First-principles data

N<sub>2</sub>* dissociation to 2 N* on Ir(111) pre-covered with 13.6 F atoms/nm², 1.03 nm² cell by optB88-vdW//rev-vdW-DF2 (remark: not checked against measurements) => surface reaction energy ΔE, each adsorbate in its own cell 2.85 eV
Al ad-cluster of 6 atoms on Rh(111), unreacted with the surface by GGA-PBEsol (remark: the same calculation in r2SCAN+rVV10 missed its lab check; a larger cell may hold a lower, longer shape) => energy of the heaped or upright form less the flat-lying form 2.54 eV
the gas-phase dissociative electron attachment e⁻ + GaH3(AsH3) → GaH2(AsH3)⁻ + H by CCSD(T)//ωB97X-D3(BJ) (remark: not checked against measurements) => 0 K thermochemical threshold energy 2.33 eV
Ta<sub>4</sub>N<sub>3</sub> (tantalum nitride) (No. 139), migration of the Cu interstitial, an ordered alloy by HSE06 on r2SCAN geometries (remark: not checked against measurements; a lower path may be missing; a hybrid on so coarse a k-mesh is unreliable in a metal) => migration barrier within the (001) plane 4.38 eV
amorphous InGaZnO_x (In/Ga/Zn molar ratio 1/1/4), 13 O atoms (those within 4 Å of the defect) at an O vacancy holding one H (charge +1; as H on metal; the missing O was bonded to 1 In and 3 Zn; nearest metals Zn at 1.9 Å, Zn at 1.9 Å, Zn at 1.9 Å, In at 2.4 Å and Zn at 3.4 Å) by r²SCAN (remark: not checked against measurements; a learned potential made the glass; without the cell's charged background, about 0.2 eV higher per unit of positive charge) => average initial-state O 1s core-level binding energy shift relative to the same atoms in the defect-free structure 0.19 eV
amorphous InGaZnO_x (In/Ga/Zn molar ratio 1/3/6), In atom (neighbours O at 2.08, 2.20, 2.21, 2.26, 2.27 and 2.27 Å; nearest metal Ga at 3.07 Å), defect-free, quenched sample 2 by r²SCAN (remark: not checked against measurements; a learned potential made the glass) => initial-state chemical shift of the In 1s binding energy from its mean in the defect-free film -0.09 eV
Si<sub>2</sub>N<sub>2</sub>O with an amorphous structure, reaction Si-N + H2O → Si-OH + H-N of one molecule with one Si-N bond, at one 1.87 Å bond picked for a low product, with the attacked Si bonded to 1 O and 3 N, and the leaving N to 3 Si at angles of 89° and 153° to the bond, in the product by r2SCAN+rVV10 (remark: a learned potential made the glass) => Bader charge on the attacked Si atom 3.17 e, atoms-in-molecules (AIM) net charge of the leaving nitrogen -2.02 e, Bader charge of the oxygen from the molecule -1.48 e, Bader effective charge of the H atom that undergoes transfer 0.47 e
c-Si, substitutional N impurity (N<sub>Si</sub>), charge +1 by r²SCAN => N off-site displacement Δr 0.00 Å
wurtzite ZnO (P63mc), Mg on Zn's site next to interstitial H, charge +1, Cs symmetry, local vibrational mode: the 4th highest of 7 found about its light atoms by r²SCAN (remark: may lie within the host's longitudinal optical band) => kinetic energy distribution (KED) fraction for the Mg atom in the defect 0.25, fractional contribution to the mode's kinetic energy from the larger contributor of 2 oxygen atoms 1.94 Å from the defect's magnesium 0.20, mode kinetic energy fraction on O at 1.94 Å from the defect Mg atom (lower value of 2 such neighbors) 0.20, tilt of the defect Mg atom's oscillation direction away from the c-axis 90 degrees
Ta vacancy on Al/Ta-terminated D022 Al3Ta(112), ideal cut by r²SCAN (remark: not checked against measurements; uses lower magnetic states in which it wasn't relaxed) => Vineyard attempt frequency along [11-1] 1400 THz, magnitude of the imaginary frequency at the saddle point, along [11-1] 1.6 THz
amorphous phase of InGaZnO<sub>4</sub> (3 K/ps quench), Zn atom (bonded to 4 O; 2.43 Å from the defect) at interstitial H (charge -1; as H on metal; nearest metals Ga at 1.6 Å, Zn at 2.0 Å, Zn at 2.4 Å, Ga at 3.1 Å and Zn at 3.1 Å) by r²SCAN (remark: not checked against measurements; a learned potential made the glass; usually not the lowest form at this charge; without the cell's charged background, about 0.2 eV higher per unit of positive charge; with the core hole its sign may differ) => initial-state chemical shift of the Zn 1s binding energy from its mean in the defect-free film -0.35 eV, initial-state chemical shift of the Zn 1s XPS binding energy from the same atom's defect-free value 0.24 eV
asymmetric 27.8° grain boundary (2 -8 7)/(-10 4 1) (Σ13) in fluorite PtAl2 by LAK + Landauer transport (remark: the same calculation in r2SCAN missed its lab check on pure metals' clean boundaries; may depend on the cell's size) => specific resistance 0.988 fΩ m², mean electron reflectivity seen from the (2 -8 7) grain 46.9 %, mean electron reflectivity seen from the (-10 4 1) grain 47.7 %, Landauer conductance divided by cross-sectional area 0.4789 ×10¹⁵ S/m²